Simulation summary

With DFT-PBE, we obtain for willemite-II Si3N4 (I-43d) a structural energy difference relative to the P63/m form of 99.50 meV/atom.